Calculated properties

the reactant complex of the gas-phase protolysis WBr5 + CH3OH → W(CH3O)Br4 + HBr, doublet | ωB97M-V//ωB97X-D3(BJ) (remark: not checked against measurements; strong spin-orbit coupling is left out) | enthalpy at 298 K relative to the separated reactants: -76.7 kJ/mol
wurtzite gallium nitride [P6$_3$mc, No. 186], pair made of Zn replacing Ga and Mn replacing Ga, charge +1, spin 1, about Cs symmetry, nucleus: Ga with 4 N at 1.92 to 2.02 Å, 3.19 Å from the atom with the most spin, mean of 2 alike | PBEsol on HSE06 geometries (remark: the isotropic part lacks core polarization) | isotropic ⁶⁹Ga hyperfine coupling a: 26.5 MHz | axial ⁶⁹Ga hyperfine coupling b (A∥ = a + 2b): 2.79 MHz
amorphous oxide of In and Zn in the atomic ratio 2:1, O atom (bonded to 3 In and 1 Zn; 3.91 Å from the defect) at an O vacancy (charge +2; the missing O was bonded to 1 In and 3 Zn; nearest metals Zn at 1.9 Å, Zn at 2.3 Å, Zn at 2.4 Å, In at 2.5 Å and In at 3.3 Å) | r²SCAN (remark: not checked against measurements; a learned potential made the glass; without the cell's charged background, about 0.2 eV higher per unit of positive charge; with the core hole its sign may differ) | initial-state O 1s binding-energy shift (relative to its element's mean in the defect-free film): 0.60 eV | initial-state O 1s binding-energy shift (relative to the same atom without the defect): 0.13 eV
aqueous F⁻/NH$_4$⁺ cleavage of the Ge–Ge bond in GeH(GeH$_3$)$_2$–GeH$_3$, a cluster model for germanium, 3 further explicit waters, etchant at 1 mol/L, its parts already together, direct path with no adduct | r2SCAN-D4/SMD//B3LYP-D4 (remark: this method missed its lab check) | Gibbs energy of the reactant complex relative to the separated reactants (25 °C): 24.7 kJ/mol | Gibbs energy of the intermediate relative to the separated reactants (with the bond broken and a new group on the center, 25 °C): 151.1 kJ/mol | Gibbs energy of the second transition state relative to the separated reactants (Ge-O forms and H transfer, 25 °C): 148.3 kJ/mol | Gibbs energy of the product complex relative to the separated reactants (25 °C): 77.1 kJ/mol
ScF3(100) at its sixfold site, reaction Sc* + 3 F* + 2 H(Me2amd)(g) → Sc vacancy + ScF(Me2amd)2(g) + 2 HF(g) (Me2amd = N,N'-dimethylacetamidinate) at a top Sc atom (originally bonded to 6 F), 1.62 nm² cell | rev-vdW-DF2//r2SCAN+rVV10 (remark: r2SCAN+rVV10 missed its lab check on which materials etch; includes a rearrangement of the surface; the vacancy's form may be peculiar to r2SCAN+rVV10) | overall reaction energy per atom removed: 4.83 eV
OH⁻-mediated Si–N bond breaking in the SiF$_3$-N(SiH$_3$)$_2$ cluster model of silicon nitride in water, 6 further explicit waters, etchant at 1 mol/L, associative path | ωB97M-V/C-PCM//B3LYP-D4 (remark: this method missed its lab check; the change with temperature is unreliable; ωB97M-V's Si-N barriers are far below those from measured etch rates) | log10 of the Eyring rate per bond in s⁻¹ (80 °C, 1 mol/L of etchant): -0.2
Co(0001) (clean surface), C atom (bonded to H and 2 C, and to 2 Co of the surface) of intact adsorbed CoCp2, coverage 1.19 per nm² | r2SCAN ΔSCF on r2SCAN+rVV10 geometries (remark: not checked against measurements; partly dissociated, with a bond stretched by over 18%; at best metastable, as a reacted form is lower) | core-level C 1s binding-energy shift (relative to C bonded to 4 H in gaseous CH4, after adding the adsorbate-free surface's work function): -1.26 eV | initial-state part of the C 1s shift (relative to C bonded to 4 H in gaseous CH4, after adding the adsorbate-free surface's work function): 2.86 eV | final-state (screening) part of the C 1s shift (relative to C bonded to 4 H in gaseous CH4, after adding the adsorbate-free surface's work function): -4.12 eV
3C-silicon carbide, vanadium replacing Si, 3C polytype, charge 0, spin 1/2, about D2d symmetry, nucleus: C with 3 Si at 1.87 to 1.88 Å and 1 V at 1.96 Å, 1.96 Å from the atom with the most spin, mean of 4 alike | DD-PBE0 on HSE06 geometries | isotropic ¹³C hyperfine coupling a: -17.1 MHz | axial ¹³C hyperfine coupling b (A∥ = a + 2b): 0.72 MHz | net spin on the atom (in its Voronoi cell): -0.011 electrons
gaseous AsH2(NCO), name: (isocyanato)arsine | G0W0@ωB97X-D3(BJ)//ωB97X-D3(BJ) | binding energy of occupied level 7 (counted from the highest, with levels of like energy grouped): 17.5 eV
Al3Ti [I4/mmm], randomly placed Ti atoms on Al sites, D022 structure, 3.1 per 100 lattice sites, or 4% of the Al sites, begun with parallel moments | PBEsol (remark: relaxed without spin) | density: 3.49 g/cm³ | volume change from the perfect crystal with as many sites (uncertain by 0.5 points or more): 0.5 %
Ti(CH3)Cl3 adsorbed on Al-terminated γ-TiAl(110) precovered with 17.5 Al per nm², 1.37 nm² cell | r2SCAN+rVV10//rev-vdW-DF2 (remark: the same calculation in rev-vdW-DF2 missed its lab check on clean surfaces; the slab's lower magnetic state isn't used; it binds differently on the clean surface) | change in adsorption energy from the clean surface (positive if weaker): 2.11 eV
monoclinic gallium oxide, pair made of a vacancy on the Ga sublattice and Ti replacing Ga, charge +1, spin 1/2, on the Ga site with 4 O at a mean 1.84 Å and the Ga site with 4 O at a mean 1.84 Å, about C2 symmetry, nucleus: Ga with 6 O at 1.92 to 2.10 Å, 1.99 Å from the atom with the most spin, mean of 4 alike | DD-PBE0 on HSE06 geometries (remark: the ground state is unsure; may be spin-contaminated) | quadrupole coupling eQVzz/h of ⁶⁹Ga: 12.2 MHz | net spin on the atom (in its Voronoi cell): -0.006 electrons